According to r²SCAN, the (11-20) surface of BaAu2 [P6/mmm] (4.8 Å film) (remark: doubtful: it includes the strain energy of another functional's geometry) has a surface energy of 0.74 J/m^2.
According to HSE06@PBE, an ultrathin sheet of ordered GeSe$_{0.5}$S$_{0.5}$ [Pmc2$_1$, No. 26] (1L) has a CBM depth below vacuum of 3.08 eV.